a-SiO₂ with 4.1 F atoms/nm², etch step (*O)2SiF2 + HF(g) → (*O)SiF3 + *OH (HF breaking the Si-O back bond), central Si with r(Si–F) = 1.56, 1.58 Å and r(Si–O) = 1.60, 1.61 Å before reaction, scissile bond 1.61 Å, A_cell = 1.45 nm²; r2SCAN+rVV10 (remark: one patch of a glass that a learned potential made; one site of one small amorphous model; the surface is metastable, as it has a lower form); Si-F distance at the transition state (a bond that the reaction forms): 1.88 Å; O-H distance at the transition state (a bond that the reaction forms): 1.13 Å; scissile F–H bond length in the transition structure: 1.25 Å; scissile Si–O bond length in the transition structure: 1.77 Å; lower bound for the imaginary wavenumber at the transition state: 701 cm-1
Si(100)-(2×1), with one H on each dimer atom, etch step (*Si)2(*SiH)SiH + HF(g) + NH3(g) → (*Si)2(*SiH)SiF + H2(g) + NH3(g) (HF replacing H, with NH3 as the proton's relay), 1.18 nm² cell; r2SCAN+rVV10 (remark: the saddle covers only a later part of the step); Si-F separation at the saddle point (bond formed in the reaction): 1.65 Å; N-H separation at the saddle point (bond formed in the reaction): 1.02 Å; H-H distance at the transition state (a bond that the reaction forms): 1.05 Å; F-H separation at the saddle point (bond broken in the reaction): 2.76 Å; N-H separation at the saddle point (bond broken in the reaction): 1.26 Å; Si-H separation at the saddle point (bond broken in the reaction): 1.75 Å